DFT results

r²SCAN gives vacancy-mediated migration of platinum in Mo2C (Pbcn) (replacing molybdenum, paired with a molybdenum vacancy, with a < c < b) a Bader charge on Pt at the saddle point of -0.33 e, a transition-state platinum magnetic moment of 0 μB, a V_rel (saddle point) of -1.9 Å³ and a minimum Pt-C distance at the transition state of 2.11 Å.